First-principles data

[r²SCAN+rVV10] Cs2Au2Cd (space group Immm): D_calc = 7.83 g/cc, decomposition energy (negative if stable) = 55 meV atom⁻¹, cohesive energy per atom = 2.31 eV per atom, total DOS at the Fermi energy = 0.51 per eV per atom
[DFT-r2SCAN] PbHgO3 (space group R-3c): D_calc = 10.72 g/cc, decomposition energy (negative if stable) = 34 meV atom⁻¹, cohesive energy per atom = 3.03 eV per atom, total DOS at the Fermi energy = 0.05 per eV per atom
[DFT-r2SCAN] MgHgSi2As4 (space group I-4): D_calc = 5.09 g/cc, decomposition energy (negative if stable) = 17 meV atom⁻¹, cohesive energy per atom = 3.11 eV per atom
[DFT-r2SCAN] W3MoRe2C6 (space group P-6): D_calc = 14.77 g/cc, decomposition energy (negative if stable) = 34 meV atom⁻¹, cohesive energy per atom = 7.63 eV per atom, total DOS at the Fermi energy = 0.22 per eV per atom
[DFT-r2SCAN] Ca2GaAlO5 (space group Ima2): D_calc = 4.03 g/cc, decomposition energy (negative if stable) = 16 meV atom⁻¹, cohesive energy per atom = 5.72 eV per atom
[r²SCAN+rVV10] beryllium telluride (space group P63mc): D_calc = 5.07 g/cc, decomposition energy (negative if stable) = -459 meV atom⁻¹, cohesive energy per atom = 3.65 eV per atom [lab value: BeTe (F-43m): cohesive energy 661 kJ/mol (heats of formation); BeTe (zincblende, F-43m): density 5.09 g/cm³ (calculated (X-ray) density)]
[DFT-r2SCAN] CaMnSn (space group P4/nmm): D_calc = 4.71 g/cc, decomposition energy (negative if stable) = -43 meV atom⁻¹, cohesive energy per atom = 3.40 eV per atom
[DFT-r2SCAN] CrRh3O6 (space group Pc): D_calc = 7.32 g/cc, decomposition energy (negative if stable) = 11 meV atom⁻¹, cohesive energy per atom = 4.95 eV per atom
[DFT-r2SCAN] La3NiO (space group Pnma): D_calc = 6.95 g/cc, decomposition energy (negative if stable) = 11 meV atom⁻¹, cohesive energy per atom = 5.21 eV per atom, total DOS at the Fermi energy = 0.63 per eV per atom
[DFT-r2SCAN] Pa2PbC (space group P-3m1): D_calc = 12.98 g/cc, decomposition energy (negative if stable) = 36 meV atom⁻¹, cohesive energy per atom = 6.15 eV per atom, total DOS at the Fermi energy = 1.01 per eV per atom
[DFT-r2SCAN] Sc4As2Se3 (space group Immm): D_calc = 4.63 g/cc, decomposition energy (negative if stable) = 27 meV atom⁻¹, cohesive energy per atom = 5.04 eV per atom
[DFT-r2SCAN] Ru2B3 (space group R-3m): D_calc = 8.31 g/cc, decomposition energy (negative if stable) = 86 meV atom⁻¹, cohesive energy per atom = 6.48 eV per atom, total DOS at the Fermi energy = 0.25 per eV per atom [lab value: Ru2B3 (hexagonal, P63/mmc): density 8.32 g/cm³ (theoretical density from lattice)]
[r²SCAN+D4] vanadium pentoxide (space group Pnma): D_calc = 3.44 g/cc [lab value: V2O5 (Pmmn): density 3.36 g/cm³ (293 K)]
[DFT-r2SCAN] Sr2Rh3Ir2B4 (space group Fddd): D_calc = 9.64 g/cc, decomposition energy (negative if stable) = 11 meV atom⁻¹, cohesive energy per atom = 6.01 eV per atom, total DOS at the Fermi energy = 0.36 per eV per atom
[r²SCAN+rVV10] LaPt3Se4 (space group Pm-3n): D_calc = 9.98 g/cc, decomposition energy (negative if stable) = 95 meV atom⁻¹, cohesive energy per atom = 5.07 eV per atom, total DOS at the Fermi energy = 0.41 per eV per atom
[DFT-r2SCAN] AgTlSiP2 (space group C2/m): D_calc = 5.44 g/cc, cohesive energy per atom = 3.33 eV per atom, total DOS at the Fermi energy = 0.022 per eV per atom
[DFT-r2SCAN] CaPt3O7 (space group R-3): D_calc = 8.25 g/cc, decomposition energy (negative if stable) = 85 meV atom⁻¹, cohesive energy per atom = 4.63 eV per atom
[DFT-r2SCAN] ZnIn3Pb3 (space group P4/nmm): D_calc = 8.84 g/cc, decomposition energy (negative if stable) = 24 meV atom⁻¹, cohesive energy per atom = 2.43 eV per atom, total DOS at the Fermi energy = 0.44 per eV per atom
[DFT-r2SCAN] SrRuO3 (space group C2/c): D_calc = 6.28 g/cc, decomposition energy (negative if stable) = 11 meV atom⁻¹, cohesive energy per atom = 5.36 eV per atom, total DOS at the Fermi energy = 0.25 per eV per atom [lab value: SrRuO3 (orthorhombic, Pnma): density 6.484 g/cm³]
[r²SCAN+U] Nd2CuSbO7 (space group Imma): D_calc = 6.87 g/cc, decomposition energy (negative if stable) = 70 meV atom⁻¹
[r²SCAN+U] CrRu(BO3)2 (space group R-3): D_calc = 5.03 g/cc, decomposition energy (negative if stable) = 33 meV atom⁻¹
[DFT-r2SCAN] tungsten trioxide (space group I-43m): D_calc = 6.91 g/cc, decomposition energy (negative if stable) = -44 meV atom⁻¹, cohesive energy per atom = 6.43 eV per atom [lab value: WO3 (P21/c): cohesive energy 2439.8 kJ/mol (enthalpy of atomisation at 298.15 K); WO3 (monoclinic, P21/c): density 7.2 g/cm³]
[DFT-PBEsol] ZrSnO4 (space group Cmmm): D_calc = 6.07 g/cc, decomposition energy (negative if stable) = 46 meV atom⁻¹
[r²SCAN+U] fluorite thorium dioxide: D_calc = 9.98 g/cc [lab value: density 9.86 g/cm³ (thorianite, cubic)]